Computed values

wurtzite ZnO with Na on 25% of the cation sites and In on 25% of the cation sites, stress-free, one quasi-random Zn24Na12In12O48 cell
functional: r2SCAN+rVV10
mean Born effective charge of O (perpendicular to c): -2.00 e
mean Born effective charge of O (along c): -2.11 e